Simulation summary

We ran a search for hops corrected in HSE06 (with a learned potential, which alone relaxed some or all structures) on Gd2Ti2O7 (Fd-3m) (ion: O, by: vacancy, directions: 1) (remark: here with no correction for the supercell's size) and found that its migration barrier for O by vacancies along the easiest path, by HSE06 is 0.38 eV.

When CaCuSb (P63/mmc) is calculated with r²SCAN, the net magnetic moment is 0.00 μB per atom.